| Crystal | System | Theory | Remark | Bader atomic charge of Hf [e] | sum of the Bader charges of the ligands [e] | Displacement of the Hf atom away from the surface [Å] | Shortest Hf–surface bond length [Å] | Nb(Hf–surface), remaining |
|---|---|---|---|---|---|---|---|---|
| HfF4 surface with (100) orientation | top Hf atom (originally bonded to 6 F) carrying 1 Me2amd (the surface has 1 F fewer; Me2amd = N,N'-dimethylacetamidinate), 1.52 nm² cell | r2SCAN+rVV10 | - | 2.83 | -0.43 | 0.10 | 2.06 | 5 |
| a-HfO2 with an areal fluorine density of 6.7×10¹⁴ cm⁻² | top Hf atom (originally bonded to 5 F and 1 O) carrying 4 hfac (the surface has 4 F fewer), 1.19 nm² cell | r2SCAN+rVV10 | a state may be metastable; crowded by its periodic images; one patch of a glass that a learned potential made; the surface is metastable, as it has a lower form | 2.79 | -3.08 | 1.06 | 1.90 | 2 |
| amorphous HfF4 | top Hf atom (originally bonded to 6 F) carrying 2 I (the surface has 2 F fewer), 1.39 nm² cell | r2SCAN+rVV10 | one site of one small amorphous model | 2.54 | -0.96 | 0.04 | 2.06 | 4 |